First-principles data

amorphous SiO2 with 4.1 OH per 100 Å² of surface, reaction O-[C4H12NSi]* + HfCl4 → O-HfCl3* + [C4H12NSi]Cl at a full inhibitor layer of bis(dimethylamino)dimethylsilane (bound by SiMe2(NMe2)2 + H* → SiC4H12N* + C2H7N; 2.1 per nm²), 1.45 nm² cell, gas at 10 Pa | transition-state theory on ωB97M-V//r²SCAN+rVV10 (remark: not checked against measurements; from a constrained structure, not a true saddle; one patch of a glass that a learned potential made; other bonds change too; the slab has a lower form; with estimated vibrations) | lg(r_net / s⁻¹) per site, competing pathways excluded, T = 150 °C -4.0 | lg(r_net / s⁻¹) per site, competing pathways excluded, T = 250 °C -1.6 | lg(r_net / s⁻¹) per site, competing pathways excluded, T = 350 °C -1.4